According to r2SCAN+rVV10, the etch step (*O)3SiF + HF(g) + H2O(g) → (*O)2SiF2 + *OH + H2O(g) (HF breaking the Si-O back bond, with H2O as the proton's relay; biaxially strained by -2%) on OH-terminated SiO2(101) (α-cristobalite, single silanols, 4.9 OH nm⁻²) (1.57 nm² cell) has a highest occupied level of the slab (before the step, relative to vacuum) of -8.26 eV, a lowest unoccupied level of the slab (before the step, relative to vacuum) of -1.50 eV, a highest occupied level of the slab (after the step, with any gaseous product gone, relative to vacuum) of -8.08 eV and a lowest unoccupied level of the slab (after the step, with any gaseous product gone, relative to vacuum) of -1.58 eV.